Simulation summary

At the PBEsol ΔSCF on r2SCAN+rVV10 geometries level, an N atom (in C4H13HfN2O; bonded to 2 C and Hf) of the adsorbed product of the step O-Hf(NMe2)3* + H2O → O-Hf(NMe2)2(OH)* + HNMe2 (earlier: Hf(NMe2)4 binds at O-H and loses NMe2 as HNMe2) on amorphous HfO2 with 6.7 OH per nm² (coverage 0.84 per nm²) (remark: its lab check passed, but had no case like this; one small patch, and a learned potential made the glass; the product may have lower forms) shows a core-level N 1s binding energy (from the vacuum level of the adsorbate-free surface, calibrated to one measured line) of 402.56 eV.